First-principles data

* ScAlN₂ [P3m1], substitutional germanium on the aluminum site (site 1 of 2), 1 in 8: DFT-r2SCAN a-axis length 3.295 Å, c-axis lattice parameter 10.60 Å, average distance from the dopant site to its 4 nearest neighbors 1.941 Å, atomic volume change ΔΩ/Ω0 0.610 %
* La₂AlSi [Pmc2₁]: DFT-r2SCAN a-axis length 4.162 Å, b 6.147 Å, c-axis lattice parameter 8.626 Å, mass density 5.009 g/cm3, mean distance to the closest neighbouring atom 2.906 Å, shortest interatomic distance 2.580 Å
* MgPb₆S₇ [P-1], substitutional phosphorus on the sulfur site (site 4 of 4), 1 in 14: DFT-r2SCAN a-axis length 5.922 Å, b 7.208 Å, c-axis lattice parameter 9.249 Å, average distance from the dopant site to its 6 nearest neighbors 2.824 Å, atomic volume change ΔΩ/Ω0 -0.713 %
* RbMg₄Sb₃ [P4/mmm]: DFT-PBEsol a-axis length 4.687 Å, c-axis lattice parameter 11.11 Å
* Sr₂MnTe₂F₂ [P-4m2]: DFT-r2SCAN a-axis length 4.253 Å, c-axis lattice parameter 9.518 Å
* 6H-ZnS, substitutional nickel on the zinc site (site 2 of 3), 1 in 18: DFT-r2SCAN a-axis length 3.806 Å, c-axis lattice parameter 18.62 Å, atomic volume change ΔΩ/Ω0 -0.537 %
* Bi₂Si₃O₉ [P6₃/m], substitutional iridium on the bismuth site, 1 in 4: DFT-r2SCAN a-axis length 6.658 Å, c-axis lattice parameter 9.569 Å, average distance from the dopant site to its 3 nearest neighbors 1.981 Å, atomic volume change ΔΩ/Ω0 -4.756 %
* CaNbO₃ [R3c], substitutional iron on the calcium site, 1 in 6: DFT-r2SCAN a-axis length 5.579 Å, c-axis lattice parameter 13.55 Å, atomic volume change ΔΩ/Ω0 -1.923 %